| compound | symmetry | system | theory | remark | equilibrium Ea for P-vacancy-assisted diffusion from the ground-state site, Mo-rich [eV] | equilibrium activation energy Q for diffusion via P vacancies in the P-rich limit, measured from its lowest-energy site [eV] |
|---|---|---|---|---|---|---|
| MoP | P-6m2 | dissolved Rh, rich limits set by the pure elements or spontaneous vacancies, ignoring other compounds | PBEsol on r2SCAN geometries | the same calculation in r2SCAN missed its lab check; this route is in doubt | 4.23 | 8.80 |